Computed values

| compound | system | method | remark | result |
|---|---|---|---|---|
| gaseous HfF2(NH3) | name: amminedifluorohafnium | G0W0@ωB97X-D3(BJ)//ωB97X-D3(BJ) | not checked against measurements; the spin-orbit correction may lower a closed shell slightly too much | binding energy of occupied level 7 (counted from the highest, with levels of like energy grouped) 18.8 eV; binding energy of occupied level 8 (counted from the highest, with levels of like energy grouped) 29.9 eV; binding energy of occupied level 9 (counted from the highest, with levels of like energy grouped) 34.6 eV |
| gaseous NbO(OMe)2 | name: dimethoxooxoniobium | G0W0@ωB97X-D3(BJ)//ωB97X-D3(BJ) | not checked against measurements | binding energy of occupied level 7 (counted from the highest, with levels of like energy grouped) 15.6 eV; binding energy of occupied level 8 (counted from the highest, with levels of like energy grouped) 15.6 eV; binding energy of occupied level 9 (counted from the highest, with levels of like energy grouped) 15.8 eV; binding energy of occupied level 10 (counted from the highest, with levels of like energy grouped) 15.9 eV; binding energy of occupied level 11 (counted from the highest, with levels of like energy grouped) 16.1 eV; binding energy of occupied level 12 (counted from the highest, with levels of like energy grouped) 22.3 eV |
| gaseous WCl5(OtBu) | name: (tert-butoxo)pentachlorotungsten | G0W0@ωB97X-D3(BJ)//ωB97X-D3(BJ) | not checked against measurements | binding energy of occupied level 7 (counted from the highest, with levels of like energy grouped) 13.3 eV; binding energy of occupied level 8 (counted from the highest, with levels of like energy grouped) 13.8 eV; binding energy of occupied level 9 (counted from the highest, with levels of like energy grouped) 14.1 eV; binding energy of occupied level 10 (counted from the highest, with levels of like energy grouped) 14.5 eV; binding energy of occupied level 11 (counted from the highest, with levels of like energy grouped) 14.7 eV; binding energy of occupied level 12 (counted from the highest, with levels of like energy grouped) 14.8 eV |
| gaseous TeCl3 | name: tellurium trichloride | G0W0@ωB97X-D3(BJ)//ωB97X-D3(BJ) | not checked against measurements | binding energy of occupied level 7 (counted from the highest, with levels of like energy grouped) 12.3 eV; binding energy of occupied level 8 (counted from the highest, with levels of like energy grouped) 12.9 eV; binding energy of occupied level 9 (counted from the highest, with levels of like energy grouped) 13.3 eV; binding energy of occupied level 10 (counted from the highest, with levels of like energy grouped) 13.9 eV; binding energy of occupied level 11 (counted from the highest, with levels of like energy grouped) 14.6 eV; binding energy of occupied level 12 (counted from the highest, with levels of like energy grouped) 14.8 eV |
| gaseous GeH(OMe) | name: hydrido(methoxo)germanium | G0W0@ωB97X-D3(BJ)//ωB97X-D3(BJ) | not checked against measurements | binding energy of occupied level 7 (counted from the highest, with levels of like energy grouped) 22.4 eV; binding energy of occupied level 8 (counted from the highest, with levels of like energy grouped) 30.7 eV |
| gaseous ZrF4(OH2) | name: aquatetrafluorozirconium | G0W0@ωB97X-D3(BJ)//ωB97X-D3(BJ) | not checked against measurements | binding energy of occupied level 7 (counted from the highest, with levels of like energy grouped) 21.2 eV; binding energy of occupied level 8 (counted from the highest, with levels of like energy grouped) 34.6 eV; binding energy of occupied level 9 (counted from the highest, with levels of like energy grouped) 35.0 eV; binding energy of occupied level 10 (counted from the highest, with levels of like energy grouped) 36.0 eV; binding energy of occupied level 11 (counted from the highest, with levels of like energy grouped) 40.2 eV |
| gaseous TaCl4(hfac) | name: tetrachloro(hexafluoroacetylacetonato)tantalum | G0W0@ωB97X-D3(BJ)//ωB97X-D3(BJ) | not checked against measurements | binding energy of occupied level 7 (counted from the highest, with levels of like energy grouped) 12.9 eV; binding energy of occupied level 8 (counted from the highest, with levels of like energy grouped) 13.2 eV; binding energy of occupied level 9 (counted from the highest, with levels of like energy grouped) 13.4 eV; binding energy of occupied level 10 (counted from the highest, with levels of like energy grouped) 13.7 eV; binding energy of occupied level 11 (counted from the highest, with levels of like energy grouped) 14.0 eV; binding energy of occupied level 12 (counted from the highest, with levels of like energy grouped) 14.1 eV |